First-principles data

At the r2SCAN+rVV10 level, the band of the N-C stretch of CH2 bonded to C and N (mixed with the N-C stretch of CH3 bonded to N; skeletal bend at Hf bonded to three N and Si; 3 modes per cell) at the reacting site after the step Si-H* + Hf(NEtMe)4 → Si-Hf(NEtMe)3* + HNEtMe on Si(111) with each topmost Si atom capped by a single H (1.2 nm² cell) (remark: the product may have lower forms) shows an intensity-weighted mean harmonic frequency of 1175 cm^-1.
According to r2SCAN+rVV10, the band of the antisymmetric deformation of CH3 bonded to Si (2 modes per cell) at the reacting site after the step O-H* + SiMe2(NMe2)2 → O-SiMe(NMe2)2* + CH4 on hydroxylated α-cristobalite SiO<sub>2</sub>(101) (single silanols, 4.9 OH/nm²) (1.6 nm² cell) (remark: such values missed their lab check in r2SCAN+rVV10; the product may have lower forms) has an intensity-weighted mean harmonic frequency of 1445 cm^-1 and a harmonic frequency with H replaced by D of 1041 cm^-1.
According to DFT-PBEsol, the band of the umbrella of CH3 bonded to N (mixed with the antisymmetric deformation of CH3 bonded to N; 4 modes per cell) at the reacting site after the step N-H* + SiMe2(NMe2)2 → N-SiMe(NMe2)2* + CH4 on (0001) surface of β-Si<sub>3</sub>N<sub>4</sub> bearing 6.0 NH<sub>2</sub> and 6.0 NH per square nanometer (1.5 nm² cell) (remark: such values missed their lab check in r2SCAN+rVV10; the product may have lower forms) has an intensity-weighted mean harmonic frequency of 1387 cm^-1.
At the DFT-PBEsol level, the band of the bend of OH bonded to two Hf (the lower in wavenumber of 2 such; 2 modes per cell) at the reacting site before the step O-H* + SiMe3(NMe2) → O-SiMe3* + HNMe2 on hydroxylated monoclinic HfO<sub>2</sub>(-111) slab carrying 2.3 bridging and 2.3 terminal OH groups per square nanometer (1.3 nm² cell) (remark: such values missed their lab check in r2SCAN+rVV10) shows an intensity-weighted mean harmonic frequency of 1015 cm^-1.